Simulation summary

crystal	symmetry	functional	result
Lu₃CuO₆	No. 2	r2SCAN meta-GGA	one-dimensional rms displacement of Lu atoms at 298 K 0.073 Å; one-dimensional rms displacement of Cu atoms at 298 K 0.062 Å; one-dimensional rms displacement of O atoms at 298 K 0.077 Å
Heusler Ni2ZrIn	Fm-3m	r2SCAN meta-GGA	one-dimensional rms displacement of Ni atoms at 298 K 0.107 Å; one-dimensional rms displacement of Zr atoms at 298 K 0.073 Å; one-dimensional rms displacement of In atoms at 298 K 0.078 Å
ScGa₇N₈	No. 8	r2SCAN meta-GGA	one-dimensional rms displacement of Sc atoms at 298 K 0.063 Å; one-dimensional rms displacement of Ga atoms at 298 K 0.060 Å; one-dimensional rms displacement of N atoms at 298 K 0.065 Å
Y₄O₄S₃	No. 38	r2SCAN meta-GGA	one-dimensional rms displacement of Y atoms at 298 K 0.071 Å; one-dimensional rms displacement of O atoms at 298 K 0.077 Å; one-dimensional rms displacement of S atoms at 298 K 0.096 Å
ZnCoFe4O8	F-43m	r²SCAN+U	one-dimensional rms displacement of Zn atoms at 298 K 0.073 Å; one-dimensional rms displacement of Co atoms at 298 K 0.070 Å; one-dimensional rms displacement of Fe atoms at 298 K 0.067 Å; one-dimensional rms displacement of O atoms at 298 K 0.071 Å
Tb(SeO₃)Cl	No. 62	r2SCAN meta-GGA	one-dimensional rms displacement of Tb atoms at 298 K 0.090 Å; one-dimensional rms displacement of Se atoms at 298 K 0.100 Å; one-dimensional rms displacement of Cl atoms at 298 K 0.153 Å; one-dimensional rms displacement of O atoms at 298 K 0.127 Å
Al(IO₃)₃	No. 173	r2SCAN meta-GGA	one-dimensional rms displacement of Al atoms at 298 K 0.084 Å; one-dimensional rms displacement of I atoms at 298 K 0.086 Å; one-dimensional rms displacement of O atoms at 298 K 0.109 Å
C₄H₄CuN₄O₆	No. 53	r²SCAN+rVV10	one-dimensional rms displacement of Cu atoms at 298 K 0.120 Å; one-dimensional rms displacement of C atoms at 298 K 0.136 Å; one-dimensional rms displacement of O atoms at 298 K 0.182 Å; one-dimensional rms displacement of N atoms at 298 K 0.137 Å; one-dimensional rms displacement of H atoms at 298 K 0.205 Å
GeSeS	No. 14	r²SCAN+rVV10	one-dimensional rms displacement of Ge atoms at 298 K 0.128 Å; one-dimensional rms displacement of Se atoms at 298 K 0.143 Å; one-dimensional rms displacement of S atoms at 298 K 0.141 Å
Ba₃GdInS₆	No. 167	r²SCAN+rVV10	one-dimensional rms displacement of Ba atoms at 298 K 0.098 Å; one-dimensional rms displacement of Gd atoms at 298 K 0.087 Å; one-dimensional rms displacement of In atoms at 298 K 0.087 Å; one-dimensional rms displacement of S atoms at 298 K 0.097 Å
ZrSnO₄	No. 119	r2SCAN meta-GGA	one-dimensional rms displacement of Zr atoms at 298 K 0.063 Å; one-dimensional rms displacement of Sn atoms at 298 K 0.061 Å; one-dimensional rms displacement of O atoms at 298 K 0.087 Å
antifluorite Li2Te	Fm-3m	r2SCAN meta-GGA	one-dimensional rms displacement of Li atoms at 298 K 0.147 Å; one-dimensional rms displacement of Te atoms at 298 K 0.111 Å
rock-salt InP	-	r2SCAN meta-GGA	one-dimensional rms displacement of In atoms at 298 K 0.096 Å; one-dimensional rms displacement of P atoms at 298 K 0.108 Å
ZnAlON	No. 26	r2SCAN meta-GGA	one-dimensional rms displacement of Zn atoms at 298 K 0.076 Å; one-dimensional rms displacement of Al atoms at 298 K 0.062 Å; one-dimensional rms displacement of O atoms at 298 K 0.069 Å; one-dimensional rms displacement of N atoms at 298 K 0.068 Å
RbDyS2	R-3m	r²SCAN+rVV10	one-dimensional rms displacement of Rb atoms at 298 K 0.121 Å; one-dimensional rms displacement of Dy atoms at 298 K 0.085 Å; one-dimensional rms displacement of S atoms at 298 K 0.091 Å
α-BeI₂	-	r²SCAN+rVV10	one-dimensional rms displacement of Be atoms at 298 K 0.166 Å; one-dimensional rms displacement of I atoms at 298 K 0.172 Å